Q: What does DFT-PBEsol give for rhombohedral Al3Ga5P8 in #160?
A: The computed smallest direct gap is 1.689 eV.

Q: What does SOGGA give for MnRh2Al3 in P4/mmm (on the lattice of MnCo2Al3)?
A: The magnetic moment is 0.25 μB/atom.

Task: estimate the BEEF-vdW result for tetragonal In2SSn in #122.
Answer: highest zone-centre vibration of the computed cell 195.7 cm⁻¹

Q: What does DFT-r2SCAN give for In3Ga2AlAs6 in C222?
A: The formation energy is -0.43 eV/atom.